DFT results

- MnFe2Pt2Pd5 (space group P4mm), -2.4% biaxial strain in the (001) plane: DFT (r2SCAN) density of states within about 0.2 eV of the Fermi energy 0.780 states/eV per atom, spin polarization near the Fermi level -40.49 %, highest spin moment of any atom 3.961 μ_B
- Cd5Sn3 (space group P4/mmm): rev-vdW-DF2 volume per atom 25.4 Å^3/atom